Hf5S3Se7 (Cm, #8) was studied in rev-vdW-DF2, where its directionally averaged hole effective mass (harmonic mean) equals 0.264 m₀.
Within PBEsol, open-framework Si (Si24) (Cmcm, #63) is found to have a directionally averaged hole effective mass (harmonic mean) of 0.293 m₀. Experiment gives Si (Fd-3m) a hole mass of 0.52 m_e (density-of-states, heavy and light bands, split-off band excluded).
Within PBE, O8ScTa2Y (P2, #3) (uniaxially strained by +1.6% along [010], zero transverse strain) (remark: doubtful) is found to have a directionally averaged hole effective mass (harmonic mean) of 2.897 m₀.
Within rSCAN, KF (Fm-3m) (at 5 GPa) (remark: doubtful) is found to have a directionally averaged hole effective mass (harmonic mean) of 2.526 m₀.